Computed values

We ran hybrid DFT (HSE06) on Ru2AlGa3 (C2) (remark: doubtful: two programs disagree under PBEsol) and found that its mixing energy relative to RuAl₂ and RuGa₂ in the Fddd structure is -5.062 meV atom⁻¹.
We ran TM on RuAlGa (Fdd2) and found that its mixing energy relative to RuAl₂ and RuGa₂ in the Fddd structure is -16.86 meV atom⁻¹.